{"formula": "ordered Ga0.75Al0.25P", "sg": "No. 215", "case": "Bi substitutional on Ga, an ordered alloy, with the pure elements as reservoirs", "xc": "HSE06", "remark": "not checked against measurements", "energy of defect formation with the Fermi level at the gap centre [eV]": 3.19, "energetically most favorable charge state, Fermi level halfway between VBM and CBM [e]": 0.00, "E_f(q = +2, EF = E_VBM) [eV]": 1.49, "E_f(q = +1, EF = E_VBM) [eV]": 2.07, "E_f(q = 0, EF = E_VBM) [eV]": 3.19}
{"formula": "zinc-blende ZnS", "case": "Mn substitutional on Zn, with the pure elements as reservoirs", "xc": "rev-vdW-DF2 with HSE06 band edges", "remark": "not checked against measurements", "energy of defect formation with the Fermi level at the gap centre [eV]": 0.48, "energetically most favorable charge state, Fermi level halfway between VBM and CBM [e]": 0.00}
{"formula": "tausonite (strontium titanium trioxide)", "case": "Bi substitutional on Sr, with the pure elements as reservoirs", "xc": "rev-vdW-DF2 with HSE06 band edges", "remark": "not checked against measurements", "energy of defect formation with the Fermi level at the gap centre [eV]": 4.14, "energetically most favorable charge state, Fermi level halfway between VBM and CBM [e]": 1}
{"formula": "ordered AlSb0.5As0.5", "sg": "No. 115", "case": "Bi substitutional on Sb, an ordered alloy, with the pure elements as reservoirs", "xc": "r²SCAN+rVV10 with HSE06 band edges", "remark": "not checked against measurements", "energy of defect formation with the Fermi level at the gap centre [eV]": 0.65, "energetically most favorable charge state, Fermi level halfway between VBM and CBM [e]": 0.00}